First-principles data

We ran r2SCAN+rVV10 on AlCu5Pt6 (space group C2/m, #12) and found that its density of states N(E) averaged over approximately EF ± 0.4 eV is 0.567 states/eV per atom.